aqueous [Cu(C2H2O2S)(H2O)2]⁻, distorted T-shaped, singlet, ligand bound by 1 thiol S; ligand, in any protonation state: thioglycolate / ωB97M-V/SMD//B3LYP-D4 with no outer waters / Wiberg bond order from Cu to the ligand's thiol S: 0.44 / lowest Wiberg bond order from Cu to water: 0.06 / highest Wiberg bond order from Cu to water: 0.13
amorphous oxide with a metal composition of In:Ga:Zn = 1:3:6, O atom (bonded to 3 Ga; 3.43 Å from the defect) at interstitial H (charge -1; as a hydroxyl; nearest metals Zn at 2.5 Å, Ga at 2.5 Å, In at 2.6 Å, Zn at 2.6 Å and Zn at 2.9 Å) / r²SCAN (remark: not checked against measurements; a learned potential made the glass; metals trap two of the electrons, and in HSE06 such forms are almost never as stable as charge +1; includes a lasting rearrangement of the glass; without the cell's charged background, about 0.2 eV higher per unit of positive charge; with the core hole its sign may differ) / initial-state O 1s binding-energy shift (relative to its element's mean in the defect-free film): 0.24 eV / initial-state O 1s binding-energy shift (relative to the same atom without the defect): -0.51 eV